Rh7Zn in Fm-3m
functional: DFT-r2SCAN
atomic volume: 14 A^3/atom

Pt2Zn4InSi in P-6m2
functional: DFT-r2SCAN
atomic volume: 16 A^3/atom

TaMo2 intermetallic in Cmmm
functional: DFT-r2SCAN
atomic volume: 16 A^3/atom

BaSrSeTe in R3m
functional: PET-MAD-S 1.6 (machine-learned potential)
atomic volume: 37 A^3/atom